We ran r²SCAN on Hf2Bi (P4/nmm, no. 129) and found that its K0 is 46 GPa.

We ran r²SCAN on Co5Pt2 (C2/m, no. 12) and found that its K0 is 218 GPa.

We ran r²SCAN on Zn5Ga16Sn3SbAs23 (P1, no. 1) and found that its K0 is 66 GPa.

We ran r²SCAN+rVV10 on GeTeSe (P-4, no. 81) and found that its K0 is 21 GPa.

When Ba2CdIn (Fm-3m, no. 225) is calculated with r²SCAN, the K0 is 24 GPa.

When Ba2TiNbO6 (Fm-3m, no. 225) is calculated with r²SCAN, the K0 is 180 GPa.

We ran r²SCAN+U+rVV10 on Cu(NO3)2 (copper dinitrate) (P-1, no. 2) and found that its K0 is 14 GPa.

We ran r²SCAN+rVV10 on CsHf8N10 (P21/m, no. 11) and found that its K0 is 125 GPa.

We ran r²SCAN on LaAgO3 (Pbcm) and found that its K0 is 113 GPa.

We ran r²SCAN on BaPbScTaO6 (R3m) and found that its K0 is 141 GPa.

We ran r²SCAN on Li7Ag32AuF40 (P1, no. 1) and found that its K0 is 60 GPa.

When HgOS (P21) is calculated with r²SCAN+rVV10, the K0 is 32 GPa.

We ran r²SCAN on CdGa3As3Te (P63mc, no. 186) and found that its K0 is 59 GPa.

When Re2Au4Al2Si (I4/mmm, no. 139) is calculated with r²SCAN, the K0 is 184 GPa.

We ran r²SCAN on Cs3Y15Sn4Se14 (P-1) and found that its K0 is 55 GPa.

We ran r²SCAN on CsSc2Zr2N5 (P21/m, no. 11) and found that its K0 is 51 GPa.